Calculated properties

At the r2SCANh level, B3 C3 Sc1 (P-62m) shows a net moment of 0.0 μB per atom.

At the r2SCAN level, TbNiIn (P-62m) (remark: 4f moments left out) shows a net moment of 0.0 μB per atom.